First-principles data

Within MS-PBEl, BaHfSe3 (I4/mcm) is found to have a harmonic mean of the directional hole effective masses of 0.284 m0.

TiAlO3 (Pnma, #62) was studied in SOGGA, where its calculated bandgap equals 0.0 eV.

NbMoAlC (P-3m1) was studied in RPA@r2SCAN, where its ΔEf equals -0.4 eV per atom.

In2NbSbO8 (P2, #3) was studied in LDA (remark: doubtful), where its harmonic mean of the directional hole effective masses equals 1.783 m0.